{"formula": "RbGaSbH", "sg": "P3m1", "xc": "SevenNet-l3i5+D3(BJ) (machine-learned potential)", "shear modulus (Hill average) [GPa]": 12.12, "Young's modulus (Hill average) [GPa]": 31.56, "elastic constant C11 [GPa]": 49.72, "elastic constant C12 [GPa]": 19.64, "elastic constant C13 [GPa]": 17.72, "elastic constant C33 [GPa]": 34.24}
{"formula": "CdHg2ZnTe4", "sg": "R3m", "xc": "PET-OMAD-S (machine-learned potential)", "shear modulus (Hill average) [GPa]": 13.58, "Young's modulus (Hill average) [GPa]": 36.78, "elastic constant C11 [GPa]": 63.68, "elastic constant C12 [GPa]": 32.60, "elastic constant C13 [GPa]": 28.36, "elastic constant C33 [GPa]": 72.42}